Computed values

| Compound | Symmetry | System | Theory | Calculated energy band gap [eV] |
|---|---|---|---|---|
| Al₄BaGa₂ | Cmmm | - | vdW-DF2 | 0.00 |
| Al₂Mo₂Ti | - | (100) thin film, around 10 Å in thickness, indices relative to the ordered structure's axes, outermost Al exchanged for Pt | GGA-PBEsol | 0.00 |